DFT results

We ran r²SCAN+rVV10 with HSE06 band edges on the Er2O2Se(0001) [P-3m1]/RbTbSe2(0001) [R-3m] heterointerface (remark: 4f levels left out) and found that its valence offset (film less substrate) is -2.56 eV and its conduction offset (film less substrate) is -2.12 eV. When the HoNiSb(110) [F-43m]/As2Se3(010) [P21/c] heterointerface is calculated with r²SCAN+rVV10 with HSE06 band edges (remark: 4f levels left out), the valence offset (film less substrate) is 0.954 eV and the conduction offset (film less substrate) is -0.597 eV. We ran r²SCAN+rVV10 with HSE06 band edges on I-42d CuGaS2(110) on P21/m PbTi3O7(100) and found that its valence offset (film less substrate) is 0.911 eV and its conduction offset (film less substrate) is -0.192 eV. We ran r²SCAN+rVV10 with HSE06 band edges on P31c Si3N4(10-10) on P21/c La2Si2O7(011) and found that its valence offset (film less substrate) is 0.865 eV and its conduction offset (film less substrate) is 0.0598 eV. When the MgAs4(101) [P41212]/Ge(100) [Fd-3m] heterointerface, fit 2 is calculated with r²SCAN+rVV10 with HSE06 band edges, the valence offset (film less substrate) is -0.906 eV and the conduction offset (film less substrate) is -0.174 eV. We ran r²SCAN+rVV10 with HSE06 band edges on P4/nmm SrHBr(001) on Fm-3m KCl(100) and found that its valence offset (film less substrate) is 1.81 eV and its conduction offset (film less substrate) is -0.00726 eV. When the SnS(100) [Pnma]/HgCdTe2(100) [P-4m2] [zincblende (110)] heterointerface is calculated with r²SCAN+rVV10 with HSE06 band edges, the valence offset (film less substrate) is 0.184 eV and the conduction offset (film less substrate) is 0.980 eV. When the SiO2(100) [I-42d]/CsPbBr3(110) [Pm-3m] heterointerface is calculated with r²SCAN+rVV10 with HSE06 band edges, the valence offset (film less substrate) is -4.28 eV and the conduction offset (film less substrate) is 2.53 eV. We ran r²SCAN+rVV10 with HSE06 band edges on the HfSe3(001) [P21/m]/Gd2O3(110) [Ia-3] heterointerface (remark: 4f levels left out) and found that its valence offset (film less substrate) is 0.457 eV and its conduction offset (film less substrate) is -4.11 eV. We ran r²SCAN+rVV10 with HSE06 band edges on the HgCdO2(100) [C2/m]/AlN(10-10) [P63mc] heterointerface and found that its valence offset (film less substrate) is 0.0857 eV and its conduction offset (film less substrate) is -3.71 eV. When the WSe2(0001) [P63/mmc]/CuInSe2(101) [I-42d] heterointerface is calculated with r²SCAN+rVV10 with HSE06 band edges, the valence offset (film less substrate) is 0.503 eV and the conduction offset (film less substrate) is 1.18 eV. We ran r²SCAN+rVV10 with HSE06 band edges on the BiNbO4(010) [Pnna]/Ca3Ti2O7(110) [Cmc21] heterointerface and found that its valence offset (film less substrate) is 0.402 eV and its conduction offset (film less substrate) is 0.511 eV. When Fm-3m Cs2SnCl6(100) on I4/mmm Ca4Sb2O(001) is calculated with r²SCAN+rVV10 with HSE06 band edges, the valence offset (film less substrate) is -3.53 eV and the conduction offset (film less substrate) is -0.977 eV. When the ZrS2(0001) [P-3m1]/La2O2S(0001) [P-3m1] heterointerface is calculated with r²SCAN+rVV10 with HSE06 band edges, the valence offset (film less substrate) is -0.452 eV and the conduction offset (film less substrate) is -2.86 eV. When the LiF(100) [Fm-3m]/AgLaOS(001) [P4/nmm] heterointerface, fit 2 is calculated with r²SCAN+rVV10 with HSE06 band edges, the valence offset (film less substrate) is -5.36 eV and the conduction offset (film less substrate) is 4.09 eV. We ran r²SCAN+rVV10 with HSE06 band edges on the CaMg2Sb2(0001) [P-3m1]/Cs2PtC2(11-20) [P-3m1] heterointerface and found that its valence offset (film less substrate) is 0.327 eV and its conduction offset (film less substrate) is -0.0128 eV.